## AlRh<sub>2</sub>Mn<sub>2</sub>Ti<sub>2</sub>Ge (space group P-4m2)
DFT-PBEsol results
density: 8.162 g/cm³
mean distance to the nearest neighbour: 2.556 Å
lattice constant a: 4.189 Å
lattice constant c: 5.924 Å
mean distance from the Rh site to its 8 nearest neighbours: 2.565 Å

## Zr-Pt compound Zr<sub>2</sub>Pt<sub>3</sub> (space group Cmcm)
DFT-r2SCAN results
density: 14.17 g/cm³
mean distance to the nearest neighbour: 2.774 Å
lattice constant a: 14.74 Å
lattice constant b: 4.971 Å
lattice constant c: 4.911 Å
mean distance from the Zr site to its 12 nearest neighbours: 2.991 Å

## InSc<sub>2</sub>B<sub>2</sub>N<sub>5</sub> (space group P-1)
DFT-r2SCAN results
density: 4.560 g/cm³
mean distance to the nearest neighbour: 1.702 Å
lattice constant a: 5.271 Å
lattice constant b: 5.829 Å
lattice constant c: 7.620 Å
mean distance from the B site to its 6 nearest neighbours: 2.038 Å

## manganese lead germanide (Mn<sub>16</sub>PbGe) (space group C2/m)
DFT-r2SCAN results
density: 9.416 g/cm³
mean distance to the nearest neighbour: 2.317 Å
lattice constant a: 8.370 Å
lattice constant b: 7.608 Å
lattice constant c: 7.071 Å
β of the conventional cell: 114.8 °

## Ba-In-Sn compound BaIn<sub>6</sub>Sn<sub>2</sub> (space group P4/mmm)
DFT-r2SCAN results
density: 6.642 g/cm³
mean distance to the nearest neighbour: 3.180 Å
mean distance from the Sn site to its 5 nearest neighbours: 3.057 Å

## Fe-Pt compound Fe<sub>3</sub>Pt<sub>2</sub> (space group P6<sub>3</sub>/mmc)
DFT-PBEsol results
density: 11.69 g/cm³
mean distance to the nearest neighbour: 2.489 Å
lattice constant a: 3.816 Å
lattice constant c: 12.56 Å
mean distance from the Fe site to its first shell of neighbours: 2.548 Å

## Cu<sub>2</sub>AgPSe<sub>4</sub> (space group P-42m)
DFT-PBEsol results
density: 4.397 g/cm³
mean distance to the nearest neighbour: 2.348 Å
lattice constant a: 5.786 Å
lattice constant c: 6.562 Å
mean distance from the P site to its 4 nearest neighbours: 2.245 Å

## LuCu6N8 (space group Fm-3m)
DFT-r2SCAN results
density: 5.874 g/cm³
mean distance to the nearest neighbour: 1.915 Å
lattice constant a: 9.109 Å
mean distance from the N site to its 3 nearest neighbours: 1.886 Å

## Pu<sub>2</sub>SOH<sub>2</sub> (space group P-4m2)
DFT-PBEsol results
density: 9.935 g/cm³
mean distance to the nearest neighbour: 2.411 Å
lattice constant a: 3.869 Å
lattice constant c: 6.010 Å
mean distance from the H site to its first shell of neighbours: 2.614 Å

## potassium tantalum aluminum oxide (K<sub>2</sub>TaAlO<sub>6</sub>) (space group P4/mmm), P4/mmm order with 67% unlike pairs
DFT-r2SCAN results
density: 5.302 g/cm³
mean distance to the nearest neighbour: 2.094 Å

## cobalt vanadium oxide (Co<sub>2</sub>V<sub>2</sub>O<sub>7</sub>) (space group C2/c)
DFT-r2SCAN results
density: 3.804 g/cm³
mean distance to the nearest neighbour: 1.742 Å
lattice constant a: 7.585 Å
lattice constant b: 8.181 Å
lattice constant c: 10.04 Å
β of the conventional cell: 111.7 °

## Ca<sub>3</sub>GeO<sub>5</sub> (space group I4/mcm)
DFT-r2SCAN results
density: 3.924 g/cm³
mean distance to the nearest neighbour: 2.040 Å
lattice constant a: 6.487 Å
lattice constant c: 10.97 Å
measured: Ca3GeO5 (triclinic, P-1): density 3.55 g/cm³

## Ni<sub>3</sub>GeS<sub>2</sub> (space group P6<sub>3</sub>/mmc)
r²SCAN+D3(BJ) results
density: 5.863 g/cm³
mean distance to the nearest neighbour: 2.246 Å
lattice constant a: 3.786 Å
lattice constant c: 14.28 Å
mean distance from the S site to its 4 nearest neighbours: 2.294 Å

## InB<sub>2</sub>Sb<sub>3</sub> (space group Imm2)
DFT-r2SCAN results
density: 6.077 g/cm³
mean distance to the nearest neighbour: 2.378 Å
lattice constant a: 3.948 Å
lattice constant b: 12.02 Å
lattice constant c: 5.781 Å
mean distance from the B site to its 4 nearest neighbours: 2.332 Å

## Zr-Pd-Cu-In compound ZrPdCuIn (space group P4/nmm)
DFT-r2SCAN results
density: 9.137 g/cm³
mean distance to the nearest neighbour: 2.790 Å

## Fe-Pt compound FePt (space group Pm-3m)
DFT-r2SCAN results
remark: not the ground state
density: 14.68 g/cm³
mean distance to the nearest neighbour: 2.642 Å
lattice constant a: 3.050 Å
shortest distance from Pt to another atom: 2.642 Å
measured: FePt (tetraferroplatinum, P4/mmm): density 15.07 g/cm³

## gold gallium selenide (AuGaSe<sub>2</sub>) (space group P-4m2)
DFT-r2SCAN results
density: 7.164 g/cm³
mean distance to the nearest neighbour: 2.489 Å
lattice constant a: 4.001 Å
lattice constant c: 6.148 Å
mean distance from the Au site to its 4 nearest neighbours: 2.595 Å

## Ti-Fe-Ir compound TiFe<sub>4</sub>Ir (space group F-43m), +2.4% uniaxial strain along [001]
DFT-PBEsol results
density: 10.72 g/cm³
mean distance to the nearest neighbour: 2.438 Å
shortest distance from Ir to its first shell of neighbours: 2.717 Å
longest distance from Ir to its first shell of neighbours: 2.858 Å
mean transverse strain: -0.755 %

## Ba-In-Au compound Ba<sub>6</sub>InAu (space group I4/mmm)
DFT-r2SCAN results
density: 4.672 g/cm³
mean distance to the nearest neighbour: 3.723 Å
lattice constant a: 5.993 Å
lattice constant c: 22.48 Å
mean distance from the In site to its 8 nearest neighbours: 3.544 Å

## Co2CuPtPd2Si6 (space group Pm)
DFT-r2SCAN results
density: 7.308 g/cm³
mean distance to the nearest neighbour: 2.291 Å
lattice constant a: 6.032 Å
lattice constant b: 3.586 Å
lattice constant c: 8.186 Å
β of the conventional cell: 103.5 °

## AsSb (space group P2<sub>1</sub>/m)
r²SCAN+D3(BJ) results
density: 5.537 g/cm³
mean distance to the nearest neighbour: 2.606 Å
lattice constant a: 4.599 Å
lattice constant b: 3.845 Å
lattice constant c: 6.672 Å
β of the conventional cell: 91.25 °
measured: AsSb (hexagonal, R-3m): density 6 g/cm³ (298 K)

## Nb3Au4 (space group I4/mmm)
DFT-r2SCAN results
density: 14.38 g/cm³
mean distance to the nearest neighbour: 2.846 Å
lattice constant a: 3.451 Å
lattice constant c: 20.69 Å
mean distance from the Au site to its first shell of neighbours: 2.966 Å

## La-Al-In compound La<sub>3</sub>Al<sub>2</sub>In<sub>4</sub> (space group C2/m)
DFT-PBEsol results
density: 6.640 g/cm³
mean distance to the nearest neighbour: 2.939 Å
lattice constant a: 11.39 Å
lattice constant b: 4.836 Å
lattice constant c: 9.188 Å
β of the conventional cell: 113.2 °

## Hg<sub>3</sub>BeSeTe<sub>3</sub> (space group Amm2)
DFT-PBEsol results
density: 7.485 g/cm³
mean distance to the nearest neighbour: 2.559 Å
lattice constant a: 4.365 Å
lattice constant b: 8.755 Å
lattice constant c: 12.45 Å
mean distance from the Hg site to its 4 nearest neighbours: 2.752 Å

## Ni3Cu (space group Pmmn)
DFT-r2SCAN results
density: 9.264 g/cm³
mean distance to the nearest neighbour: 2.456 Å
lattice constant a: 4.075 Å
lattice constant b: 4.955 Å
lattice constant c: 4.254 Å
mean distance from the Ni site to its 12 nearest neighbours: 2.476 Å

## ordered HgSnAs<sub>0.5</sub>Sb<sub>1.5</sub> (space group Amm2)
DFT-PBEsol results
density: 6.801 g/cm³
mean distance to the nearest neighbour: 2.711 Å
lattice constant a: 9.111 Å
lattice constant b: 9.067 Å
lattice constant c: 12.76 Å

## Ce-Pt compound CePt (space group Pm-3m)
DFT-PBEsol results
density: 12.92 g/cm³
mean distance to the nearest neighbour: 3.036 Å
lattice constant a: 3.506 Å
shortest distance from Pt to another atom: 3.036 Å

## ordered PbS<sub>0.25</sub>Se<sub>0.5</sub>Te<sub>0.25</sub> (space group R3m), R3m order with 30% unlike pairs
DFT-HSE06 results
density: 7.970 g/cm³
mean distance to the nearest neighbour: 3.075 Å
lattice constant a: 4.386 Å
lattice constant c: 86.00 Å

## Ti-Pt-Ni-Hg compound TiPtNiHg (space group I-4m2)
DFT-r2SCAN results
density: 13.68 g/cm³
mean distance to the nearest neighbour: 2.764 Å
lattice constant a: 3.993 Å
lattice constant c: 7.647 Å
mean distance from the Hg site to its 12 nearest neighbours: 2.784 Å

## GaSbSe<sub>3</sub> (space group Cc)
DFT-PBEsol results
density: 5.321 g/cm³
mean distance to the nearest neighbour: 2.463 Å
lattice constant a: 10.62 Å
lattice constant b: 7.346 Å
lattice constant c: 7.125 Å
β of the conventional cell: 105.8 °

## lutetium chromium aluminum oxide (LuCr<sub>2</sub>AlO<sub>6</sub>) (space group R3)
DFT-HSE06 results
density: 6.532 g/cm³
mean distance to the nearest neighbour: 1.959 Å
lattice constant a: 5.094 Å
lattice constant c: 13.64 Å
mean distance from the Lu site to its 6 nearest neighbours: 2.224 Å

## indium gallium aluminum antimonide (InGaAlSb<sub>3</sub>) (space group P1), Cm order
DFT-PBEsol results
density: 5.998 g/cm³
mean distance to the nearest neighbour: 2.735 Å